First-principles data

B3LYP-D4/C-PCM predicts that intermediate 1 in the scission of the Ta-O bond of Ta$_{2}$O$_{5}$ (cluster model TaO(OH)$_{2}$-OTaO(OH)$_{2}$) by the HF$_{2}$⁻ anion in an aqueous medium (2 further explicit waters, etchant at 1 mol/L, a path on which the metal first binds the new group; at this point: with the bond whole and a new group other than water on the metal) has a distance between the central Ta and the leaving O of 1.911 Å, a new Ta–F bond length of 1.974 Å and an angle θ between the newly formed bond and the bond to the leaving group (LG) of 94 degrees.

r2SCAN+rVV10 predicts that a TaOFCl monolayer adopting the NbOI$_{2}$ structure, bridging Cl and F alternating, metals dimerized across Cl (polar initial guess, then relaxed) (remark: not checked against measurements; it has no polar well) has a Ta–O separation, Ta with coordination 6 of 1.92 Å, a Ta–F separation, Ta with coordination 6 of 2.10 Å and a Ta–Cl separation, Ta with coordination 6 of 2.43 Å.

ωB97X-D3(BJ) gives the protonolysis reaction TaBr$_{5}$(g) + H$_{2}$O$_{2}$(g) → Ta(OOH)Br$_{4}$(g) + HBr(g) a distance between the newly bonded Ta and O atoms in the first product of 1.97 Å, a Mayer bond order (MBO) of the newly formed Ta–O bond in the first product of 1.37, a q$_{Hirshfeld}$(Ta) in product 1 of 0.52 e, a H-Br distance (new bond, second product) of 1.42 Å and a BO_Mayer(H–Br) of the new bond in product 2 of 0.99.

ωB97X-D3(BJ) predicts that the metathesis reaction TaH(CH$_{3}$O)$_{4}$ + AlH$_{3}$ → TaH$_{2}$(CH$_{3}$O)$_{3}$ + AlH$_{2}$(CH$_{3}$O) in the gas phase has a reacting Ta-O bond length in reactant 1 of 1.91 Å, a Mayer bond index for the Ta-O bond that reacts in the first reactant of 1.06, a Ta Hirshfeld charge (first reactant) of 0.78 e, a second reactant's reacting Al–H bond length of 1.59 Å, a Mayer bond order of the reacting Al-H bond in the second reactant of 0.95 and a Hirshfeld charge on Al in the second reactant of 0.49 e.